Simulation summary

Pt$_{6}$Pd$_{6}$S$_{23}$Cl (Cm)
functional: DFT (LDA)
remark: doubtful: the moment doesn't fit the electron count, so bands are partly filled on this k-mesh
largest spin moment on one atom: 0.096 μB

H$_{6}$AsNO$_{4}$ (I$\bar{4}$2d), substitutional Si on the As site (SiAs), 1 of 4 replaced
functional: r2SCAN+D3(BJ)
remark: doubtful: the cell's symmetry or starting geometry may have kept it from a lower structure
largest spin moment on one atom: 0.177 μB

NdP (Fm$\bar{3}$m)
functional: HSEsol
largest spin moment on one atom: 2.870 μB
lab value: ordered moment 1.8 μB (cubic, for Nd, 4.2 K)

Cs$_{2}$Co$_{3}$S$_{4}$ (C2/m)
functional: r2SCAN+rVV10
largest spin moment on one atom: 2.498 μB

double perovskite LiLa$_{2}$ReO$_{6}$
functional: DFT-PBEsol
remark: doubtful: differences from other cells or methods may come from unequal k-meshes, smearings or other settings
largest spin moment on one atom: 0.964 μB

scheelite-type UGeO$_{4}$
functional: LDA (VWN)
largest spin moment on one atom: 1.706 μB

Fr2AgInCl6 (Fm-3m), neutral Fr vacancy, 40-atom cell
functional: r2SCAN+D4
largest spin moment on one atom: 0.107 μB

NiPtO$_{3}$ (R$\bar{3}$), substitutional F on the O site (FO), 1 of 24 replaced
functional: DFT-PBEsol
remark: not the ground state
largest spin moment on one atom: 1.466 μB

open-framework Si (Si24), Te at a substitutional site (TeSi) (site 2 of 3), 1 of 36 replaced
functional: DFT (LDA)
largest spin moment on one atom: 0.000 μB

SrRuOsO6 (P312)
functional: TASK
remark: doubtful: a missing or small moment may come from starting with too little spin, or none
largest spin moment on one atom: 0.002 μB

ScMnO$_{3}$ (P2$_{1}$/c)
functional: r2SCAN+rVV10
remark: not the ground state
largest spin moment on one atom: 3.414 μB
lab value: ScMnO3 (hexagonal YMnO3 type, P63cm): ordered moment 4 μB (for Mn, approximate, neutron diffraction)

corundum V$_{2}$O$_{3}$
functional: HSE12
largest spin moment on one atom: 1.647 μB
lab value: ordered moment 1.2 μB (for V)

PuPt$_{2}$Si$_{2}$ (Cmme), substitutional Ga on the Si site (GaSi) (4-fold site), 1 of 12 replaced
functional: DFT-PBEsol
remark: not the ground state; doubtful: the result may have an error that comes from the set-up or the analysis
largest spin moment on one atom: 4.922 μB

SbTaO4 (Pnna), Mo substituting for Ta, 1 in 8
functional: DFT (r2SCAN)
remark: doubtful
largest spin moment on one atom: 0.500 μB

BaMgLaRuO$_{6}$ (I$\bar{4}$)
functional: vdW-DF2
remark: not the ground state
largest spin moment on one atom: 1.900 μB

1T-PtS$_{2}$ (P$\bar{3}$m1), substitutional vanadium on the Pt site, dopant: V, 16.7%
functional: DFT (LDA)
largest spin moment on one atom: 1.253 μB